Calculated properties

compound & space group & case & functional & remark & electron affinity [eV] \\
\hline
MgCu$_2$SiSe$_3$Te & Cm & (010) surface, 8.2 Å thick & PBEsol+U & - & 3.93 \\
GaAl$_3$P$_3$As & - & thin film exposing the (11-20) face, ~10 Å thick, indexed on the ordered crystal's axes & r2SCAN & - & 3.88 \\
PbSnS$_2$ & Pmmn & (010) surface, 8.8 Å thick & r2SCAN & - & 3.45 \\
Li2TlAsI6 & R-3 & (10-10) surface, 8.3 Å film & MS2 & - & 4.65 \\
BeZnS2 & - & (11-20) film, about 7 Å thick ({110} on the underlying cubic axes), with Se for the outermost S & r2SCAN+rVV10 & - & 2.99 \\
Sr$_4$CaO$_5$ & I4/m & (110) surface, 22.6 Å thick & vdW-DF & - & 0.34 \\
calcium hafnate & R-3 & (11-20) surface, 8.3 Å thick & AM05 & - & 1.73 \\
TlHCl2 & P21/m & sheet, 2 layers & LDA & - & 3.50 \\
MgPb$_2$S$_2$Se & P3m1 & (11-20) surface, 6.1 Å thick & r2SCAN+rVV10 & - & 3.81 \\
Na$_2$TiTeO$_6$ & R-3 & (11-20) surface, 8.1 Å thick & r2SCAN & - & 4.71 \\
RbIF & - & thin film exposing the (101) face, thickness t ≈ 8 Å (ordered-cell indices), Cs substitution at the outermost Rb sites & optB88-vdW & - & 2.30 \\
aluminum arsenate & Cmmm & (100) surface, 6.0 Å thick & HSE12 & - & 8.14 \\
Sr$_5$Se$_4$Te & I4/m & (001) surface, 12.6 Å thick & HSE06 & - & 2.04 \\
YScIn2N4 & P4mm & (110) surface, 4.7 Å film & HSE06 & - & 2.67 \\
In$_5$P$_2$As$_3$ & I-4m2 & (100) surface, 6.4 Å thick & PBEsol & - & 4.61 \\
GaAl$_2$N$_3$ & I-4m2 & (100) surface, 6.3 Å thick & HISS & - & 2.78 \\
ZnMoO4 & - & Cd substituting for Zn in a sheet, 1 in 6 & r2SCAN & doubtful & 4.51 \\
MgHg$_3$SeTe$_3$ & R3m & (11-20) surface, 9.1 Å thick & PBEsol & - & 4.30 \\
MgCd$_4$S$_3$Te$_2$ & I-4m2 & (100) surface, 8.6 Å thick & r2SCAN & - & 3.97 \\
Pb$_4$S$_3$Se & Pmmn & (100) surface, 10.5 Å thick & HSE12 & - & 4.06 \\
B$_2$NP & Pmc2$_1$ & (110) surface, 5.0 Å thick & HSE12 & - & 2.58 \\
thallium triiodide & Pnma & (001) surface, 9.6 Å thick & WC & - & 4.17 \\
ScClI$_2$ & C2/m & 2D sheet, number of layers: 2 & rVV10 & - & 4.30 \\
Mo2S2SeTe & - & sheet & r2SCAN+rVV10 & doubtful & 3.73 \\